DFT results

| Compound | Space group | Theory | Result |
|---|---|---|---|
| tetragonal CaLa$_2$Bi$_9$ | P4/mmm | r2SCAN+rVV10 | maximum ρλ over the transport axes 19.2 ×10⁻¹⁶ Ω m² |
| orthorhombic Ba$_2$Zn$_3$Al | Fmmm | DFT (r2SCAN) | maximum ρλ over the transport axes 31.0 ×10⁻¹⁶ Ω m² |
| orthorhombic YIr$_2$In$_5$ | Immm | DFT (r2SCAN) | maximum ρλ over the transport axes 23.7 ×10⁻¹⁶ Ω m² |
| YSc2Ag | P4mm | DFT (r2SCAN) | maximum ρλ over the transport axes 37.4 ×10⁻¹⁶ Ω m²; spin polarization P of the electric current -19 % |